DFT results

| Formula | Case | Functional | Remark | ΔG of reaction with the byproduct outgassed at 25 °C, 1 bar per gas [eV] | ΔG of reaction with the byproduct outgassed at 400 °C, 1 bar per gas [eV] | ΔG of reaction with the byproduct outgassed at 900 °C, 1 bar per gas [eV] |
|---|---|---|---|---|---|---|
| a-SiCN:H with 39 at.% H (modeled as Si36N22C28H54) | reaction Si-CH3 + NH3 → Si-NH2 + CH4 of one molecule with one Si-CH3 bond, at one 1.87 Å bond picked as typical, with the attacked Si bonded to 2 N and 2 C, and the leaving C to 3 H and 1 Si at angles of 110°, 111° and 113° to the bond | r2SCAN+rVV10 | this method missed its lab check on reaction energies; the glass is a bond-switching model | -0.71 | -0.65 | -0.56 |